First-principles data

Formula; Space group; Case; Functional; Remark; Result
clean Cu(111); -; "reaction Hf(NMe2)4 → Hf(NMe2)3* + NMe2* (Hf(NMe2)4 = tetrakis(dimethylamido)hafnium) at a full inhibitor layer of methanethiol (bound by MeSH → CH3S* + ½ H2; 6.1 per nm²), less one molecule per cell,, 1.48 nm² cell"; r²SCAN+rVV10; "not checked against measurements; the inhibitors move aside, over an unknown barrier"; "ΔE‡ relative to the separated reactants -0.14 eV; activation energy from the adsorbed state 0.65 eV; energy change of reaction from isolated reactants to adsorbed products -0.32 eV"
one excess H2O in molecular or dissociated (2 OH) form in a-InGaZnO (In/Ga/Zn = 2/1/1); -; at a site beside a void where it rests at charge 0 as two hydroxyls, with O bonded to In at 2.14 Å, In at 2.14 Å, and O bonded to Zn at 2.06 Å, In at 2.12 Å, Fermi level at the conduction band minimum, against water vapour; HISS; "a learned potential made the glass; not checked against measurements, and a related check on crystals missed; without dispersion; one site in one model"; energy of formation for charge state 0 -0.88 eV
AlCpCl2 adsorbed on Al-terminated Al3Ta(110); -; -; r²SCAN+rVV10//rev-vdW-DF2; the same calculation in rev-vdW-DF2 missed its lab check; "adsorption energy E_ads (negative = bound) -2.46 eV; formation energy relative to Al(s), CH4(g), HCl(g) and H2(g) 1.76 eV"
gaseous GaEt3(SMe2); -; -; PBE0-D3(BJ); -; "molecular dipole 3.38 D; HOMO energy level -6.32 eV; calculated HOMO-LUMO energy gap 5.97 eV; zero-point vibrational correction 713.0 kJ mol⁻¹; standard entropy S° at 298 K 560 J/(mol K); harmonic wavenumber of the most intense infrared absorption 3019 1/cm"
monoclinic hafnium oxide; P21/c; Ru_Hf defect, charge -1, spin 1/2, about C1 symmetry, nucleus: O with 3 Hf at 2.08 to 2.13 Å, 2.66 Å from the atom with the most spin; r²SCAN on HSE06 geometries; -; "oxygen-17 quadrupole coupling constant (QCC) 1.33 MHz; Voronoi atomic spin population ρ 0.049 electrons"
orthorhombic Pb2Y; Cmcm; r2SCAN structure, axes c < a < b; LAK; -; average carrier speed at the Fermi level 8.80 ×10⁵ m/s
hydroxylated monoclinic ZrO2(-111), with 4.5 bridging OH per nm²; -; "reaction O-H* + Ru(tmm)(CO)3 → O-Ru(CO)3(tmm·H)* (Ru(tmm)(CO)3 = tricarbonyl(trimethylenemethane)ruthenium) at a full inhibitor layer of trimethoxy(propyl)silane (bound by Si(nPr)(OMe)3 + H* → SiC5H13O2* + CH4O; 2.3 per nm²), less one molecule per cell,, 1.33 nm² cell"; HSE06-D3(BJ)//r²SCAN+rVV10; "not checked against measurements; from a constrained structure, not a true saddle; the true top may be higher"; "ΔE‡ relative to the separated reactants 0.06 eV; activation energy from the adsorbed state 1.22 eV; transition-state energy difference between the inhibited and uninhibited surfaces (inhibited − uninhibited, each at its best site) -0.13 eV"
alpha-B2O3; P3121; -; rev-vdW-DF2; "not checked against measurements; has imaginary modes"; ΔHf (from α-boron and O₂ gas) -2.5 eV/atom